DFT results

Within r2SCAN+U, a (101̄0)-oriented surface of CsV(SO₄)₂ [P3̄] (outermost layer O, subsurface SO) is found to have a shift of the outer O atoms toward the vacuum, relative to the slab midplane of -1.14 Å. A (010)-oriented surface of barium molybdenum oxide (Ba₅Mo₂O₁₀) [Cc] (outermost layer half a layer of Ba₄O₂, subsurface O) was studied in r2SCAN+U, where its shift of the outer O atoms toward the vacuum, relative to the slab midplane equals -0.16 Å. A (001)-oriented surface of Ca₄MgRh intermetallic [C2/c] (outermost layer Ca, subsurface Ca and MgRh) was studied in r²SCAN, where its shift of the outer Ca atoms toward the vacuum, relative to the slab midplane equals 0.12 Å. Within r²SCAN, a (112)-oriented surface of tantalum manganese boride (TaMn₂B₄) [Immm] (outermost layer B, subsurface MnB) is found to have a shift of the outer B atoms toward the vacuum, relative to the slab midplane of -0.10 Å.